Relaxed structures from a DFT study of these cases:
- H2 adsorbed on TiN(111), with a full layer of O in the places of the next N, and H on one O in three, carrying the product of O-H* + CoCp2 → O-Co(C5H5)* + CpH
- the reaction Co(C5H5)* + H2 → CoH(C5H5)* + H* (with that H on an atom that held the fragment) on TiN(111), with a full layer of O in the places of the next N, and H on one O in three, carrying the product of O-H* + CoCp2 → O-Co(C5H5)* + CpH
- the reaction Co(C5H5)* + H2 → CoH* + CpH on TiN(111), with a full layer of O in the places of the next N, and H on one O in three, carrying the product of O-H* + CoCp2 → O-Co(C5H5)* + CpH

They can include metastable forms and reference structures, such as a clean host or a free molecule. Learned potentials proposed many of the starting structures, and made any amorphous part.

A slab (C5CoH8N36O24Ti48, net moment 2.4 μB), relaxed in r2SCAN+rVV10 with the first 48 atoms held:
122
Lattice="10.3475 0 0 -5.1737 8.9612 0 0 0 27.5" pbc="T T F"
O 1.725 0 6
O 6.898 0 6
O -0.862 1.494 6
O 4.312 1.494 6
O 1.725 2.987 6
O 6.898 2.987 6
O -0.862 4.481 6
O 4.312 4.481 6
O -3.449 5.974 6
O 1.725 5.974 6
O -0.862 7.468 6
O 4.312 7.468 6
Ti 3.449 0 6.95
Ti 8.623 0 6.95
Ti 0.862 1.494 6.95
Ti 6.036 1.494 6.95
Ti -1.725 2.987 6.95
Ti 3.449 2.987 6.95
Ti 0.862 4.481 6.95
Ti 6.036 4.481 6.95
Ti -1.725 5.974 6.95
Ti 3.449 5.974 6.95
Ti -4.312 7.468 6.95
Ti 0.862 7.468 6.95
N 0 0 8.169
N 5.174 0 8.169
N 2.587 1.494 8.169
N 7.761 1.494 8.169
N 0 2.987 8.169
N 5.174 2.987 8.169
N -2.587 4.481 8.169
N 2.587 4.481 8.169
N 0 5.974 8.169
N 5.174 5.974 8.169
N -2.587 7.468 8.169
N 2.587 7.468 8.169
Ti 1.725 0 9.389
Ti 6.898 0 9.389
Ti -0.862 1.494 9.389
Ti 4.312 1.494 9.389
Ti 1.725 2.987 9.389
Ti 6.898 2.987 9.389
Ti -0.862 4.481 9.389
Ti 4.312 4.481 9.389
Ti -3.449 5.974 9.389
Ti 1.725 5.974 9.389
Ti -0.862 7.468 9.389
Ti 4.312 7.468 9.389
N 0.859 1.5 10.612
N 6.036 1.491 10.611
N -1.721 2.985 10.612
N 3.455 2.986 10.612
N 0.863 4.483 10.611
N 6.036 4.474 10.612
N -1.728 5.978 10.612
N 3.451 5.975 10.611
N -4.313 7.468 10.613
N 0.864 7.466 10.611
N -1.73 8.959 10.611
N 3.449 8.958 10.611
Ti 0.006 0.007 11.826
Ti 2.582 1.496 11.842
Ti 7.761 1.493 11.833
Ti 0.006 3.003 11.842
Ti 5.182 2.975 11.836
Ti -2.583 4.48 11.842
Ti 2.591 4.474 11.827
Ti -0.011 5.971 11.827
Ti 5.182 5.963 11.829
Ti -2.595 7.468 11.845
Ti 2.587 7.463 11.847
Ti -0.008 8.956 11.831
N 4.316 1.509 13.063
N 9.482 1.487 13.072
N 1.709 2.981 13.06
N 6.881 2.989 13.065
N -0.858 4.465 13.063
N 4.307 4.485 13.073
N -3.446 5.986 13.061
N 1.73 5.977 13.059
N -0.858 7.466 13.07
N 4.303 7.466 13.064
N -3.44 8.946 13.066
N 1.735 8.957 13.057
Ti 3.487 0.068 14.246
Ti 0.895 1.419 14.245
Ti 6.07 1.429 14.244
Ti 3.368 2.992 14.246
Ti 8.543 2.986 14.245
Ti 0.904 4.519 14.216
Ti 6.075 4.549 14.248
Ti -1.711 5.913 14.216
Ti 5.959 7.47 14.249
Ti 8.62 0.006 14.328
Ti 3.45 5.967 14.335
Ti 0.867 7.503 14.273
O 5.164 0.003 15.259
O 10.341 0.002 15.263
O 2.585 1.494 15.261
O 7.761 1.491 15.265
O -2.586 4.478 15.263
O 2.589 4.484 15.267
O -0.002 5.965 15.326
O 5.168 5.967 15.263
O 2.591 7.46 15.252
O 0 2.983 15.38
O 5.172 2.987 15.379
O -2.583 7.466 15.379
H 0.008 2.976 16.344
H 5.171 2.99 16.342
H -2.516 7.439 16.342
Co 0.143 6.268 17.16
H 1.386 8.811 17.809
C 0.886 7.979 18.282
H -1.254 8.605 18.256
C -0.514 7.854 18.49
H 2.561 6.56 18.661
C 1.505 6.779 18.715
C -0.765 6.571 19.053
C 0.489 5.9 19.195
H -1.73 6.18 19.342
H 0.643 4.921 19.624

A slab (CoH4N36O24Ti48, net moment 2.5 μB), relaxed in r2SCAN+rVV10 with the first 48 atoms held:
113
Lattice="10.3475 0 0 -5.1737 8.9612 0 0 0 27.5" pbc="T T F"
O 1.725 0 6
O 6.898 0 6
O -0.862 1.494 6
O 4.312 1.494 6
O 1.725 2.987 6
O 6.898 2.987 6
O -0.862 4.481 6
O 4.312 4.481 6
O -3.449 5.974 6
O 1.725 5.974 6
O -0.862 7.468 6
O 4.312 7.468 6
Ti 3.449 0 6.95
Ti 8.623 0 6.95
Ti 0.862 1.494 6.95
Ti 6.036 1.494 6.95
Ti -1.725 2.987 6.95
Ti 3.449 2.987 6.95
Ti 0.862 4.481 6.95
Ti 6.036 4.481 6.95
Ti -1.725 5.974 6.95
Ti 3.449 5.974 6.95
Ti -4.312 7.468 6.95
Ti 0.862 7.468 6.95
N 0 0 8.169
N 5.174 0 8.169
N 2.587 1.494 8.169
N 7.761 1.494 8.169
N 0 2.987 8.169
N 5.174 2.987 8.169
N -2.587 4.481 8.169
N 2.587 4.481 8.169
N 0 5.974 8.169
N 5.174 5.974 8.169
N -2.587 7.468 8.169
N 2.587 7.468 8.169
Ti 1.725 0 9.389
Ti 6.898 0 9.389
Ti -0.862 1.494 9.389
Ti 4.312 1.494 9.389
Ti 1.725 2.987 9.389
Ti 6.898 2.987 9.389
Ti -0.862 4.481 9.389
Ti 4.312 4.481 9.389
Ti -3.449 5.974 9.389
Ti 1.725 5.974 9.389
Ti -0.862 7.468 9.389
Ti 4.312 7.468 9.389
N 0.862 1.502 10.616
N 6.037 1.493 10.61
N -1.719 2.988 10.615
N 3.454 2.986 10.615
N 0.864 4.48 10.61
N 6.036 4.472 10.615
N -1.731 5.978 10.61
N 3.45 5.974 10.61
N 0.863 7.467 10.61
N 6.035 7.467 10.615
N -1.731 8.956 10.61
N 3.45 8.96 10.609
Ti 0.005 0.011 11.827
Ti 5.162 0.005 11.822
Ti 2.594 1.486 11.846
Ti 7.764 1.499 11.829
Ti 0.008 3.006 11.849
Ti 5.183 2.968 11.848
Ti -2.579 4.485 11.847
Ti 2.591 4.473 11.83
Ti -0.012 5.968 11.821
Ti 5.178 5.96 11.827
Ti 2.592 7.467 11.84
Ti -2.594 7.468 11.852
N 6.92 0.008 13.038
N 1.745 5.963 13.038
N 4.317 1.506 13.072
N 9.481 1.488 13.076
N 1.705 2.99 13.074
N 6.879 2.982 13.073
N -0.856 4.466 13.072
N 4.308 4.484 13.077
N -3.447 5.983 13.064
N -0.871 7.467 13.058
N 4.304 7.466 13.064
N -3.446 8.95 13.064
Ti 3.471 0.07 14.231
Ti 0.897 1.42 14.25
Ti -1.702 5.901 14.231
Ti 0.881 7.466 14.171
Ti 5.966 7.466 14.24
Ti 6.063 1.411 14.251
Ti 3.364 2.996 14.251
Ti 8.538 2.975 14.251
Ti 0.888 4.56 14.253
Ti 6.071 4.551 14.251
Ti 3.451 5.973 14.337
Ti 3.449 8.959 14.338
O 10.34 0.002 15.261
O 2.584 1.493 15.262
O 7.761 1.482 15.267
O 2.587 4.489 15.266
O 7.758 4.477 15.262
O 0.002 6.016 15.341
O 5.166 5.968 15.262
O 2.57 7.465 15.253
O 0.002 8.916 15.338
O 0 2.989 15.381
O 5.174 2.982 15.382
O -2.582 7.466 15.404
H 0.002 2.979 16.345
H 5.176 2.99 16.345
H -2.655 7.463 16.37
Co -0.108 7.47 16.683
H -0.807 7.492 18.071

A slab (CoH4N36O24Ti48, net moment 2.7 μB), relaxed in r2SCAN+rVV10 with the first 48 atoms held:
113
Lattice="10.3475 0 0 -5.1737 8.9612 0 0 0 27.5" pbc="T T F"
O 1.725 0 6
O 6.898 0 6
O -0.862 1.494 6
O 4.312 1.494 6
O 1.725 2.987 6
O 6.898 2.987 6
O -0.862 4.481 6
O 4.312 4.481 6
O -3.449 5.974 6
O 1.725 5.974 6
O -0.862 7.468 6
O 4.312 7.468 6
Ti 3.449 0 6.95
Ti 8.623 0 6.95
Ti 0.862 1.494 6.95
Ti 6.036 1.494 6.95
Ti -1.725 2.987 6.95
Ti 3.449 2.987 6.95
Ti 0.862 4.481 6.95
Ti 6.036 4.481 6.95
Ti -1.725 5.974 6.95
Ti 3.449 5.974 6.95
Ti -4.312 7.468 6.95
Ti 0.862 7.468 6.95
N 0 0 8.169
N 5.174 0 8.169
N 2.587 1.494 8.169
N 7.761 1.494 8.169
N 0 2.987 8.169
N 5.174 2.987 8.169
N -2.587 4.481 8.169
N 2.587 4.481 8.169
N 0 5.974 8.169
N 5.174 5.974 8.169
N -2.587 7.468 8.169
N 2.587 7.468 8.169
Ti 1.725 0 9.389
Ti 6.898 0 9.389
Ti -0.862 1.494 9.389
Ti 4.312 1.494 9.389
Ti 1.725 2.987 9.389
Ti 6.898 2.987 9.389
Ti -0.862 4.481 9.389
Ti 4.312 4.481 9.389
Ti -3.449 5.974 9.389
Ti 1.725 5.974 9.389
Ti -0.862 7.468 9.389
Ti 4.312 7.468 9.389
N 0.864 1.499 10.613
N 6.036 1.493 10.608
N -1.717 2.989 10.612
N 3.453 2.989 10.616
N 0.861 4.478 10.614
N 6.032 4.478 10.615
N -1.73 5.975 10.614
N 3.449 5.975 10.61
N -4.309 7.468 10.615
N 0.864 7.466 10.609
N -1.731 8.956 10.611
N 3.449 8.959 10.608
Ti 5.161 0.002 11.82
Ti 10.341 0.007 11.832
Ti 2.592 1.494 11.843
Ti 7.763 1.504 11.819
Ti 5.186 2.967 11.844
Ti 2.586 4.479 11.84
Ti 7.756 4.475 11.843
Ti -0.005 5.982 11.832
Ti 5.173 5.974 11.84
Ti 2.589 7.463 11.841
Ti 0.003 2.988 11.852
Ti -2.59 7.465 11.852
N 1.726 8.956 13.038
N -0.859 1.5 13.07
N 4.307 1.507 13.059
N 1.709 2.983 13.072
N 6.887 2.997 13.059
N -0.862 4.458 13.074
N 4.306 4.488 13.078
N -3.44 5.984 13.071
N 1.737 5.972 13.058
N -0.872 7.467 13.07
N 4.305 7.454 13.058
N -3.432 8.949 13.074
Ti 8.674 0.003 14.232
Ti 6.055 1.457 14.178
Ti 0.831 7.425 14.232
Ti 3.521 0.059 14.261
Ti 0.915 1.42 14.257
Ti 3.37 2.999 14.251
Ti 8.533 2.955 14.26
Ti 0.9 4.542 14.253
Ti 6.063 4.555 14.253
Ti -1.69 5.891 14.256
Ti 3.435 5.996 14.339
Ti 5.962 7.465 14.251
O 0 0.003 15.258
O 7.731 1.442 15.331
O 2.598 1.49 15.263
O 2.587 4.484 15.265
O 7.754 4.468 15.263
O -0.005 5.973 15.258
O 5.167 5.973 15.266
O 2.556 7.517 15.327
O 0.057 8.959 15.331
O -0.004 2.979 15.384
O 5.174 2.984 15.378
O -2.581 7.465 15.384
H -0.004 2.983 16.348
H 5.176 2.976 16.342
H -2.586 7.467 16.348
Co 1.734 8.949 16.553
H 6.877 0.034 18.094
